At the DFT-r2SCAN level, Mg2Y3Au3In (0 1 0) (space group Amm2) (d_slab = 19.5 Å) shows a surface energy per unit area of 1.42 J/m^2.
At the r²SCANh level, InAl2P3 (space group P3m1) shows a calculated maximum gap around the Fermi energy of 2.060 eV and a calculated energy gap between occupied and unoccupied states of 2.060 eV.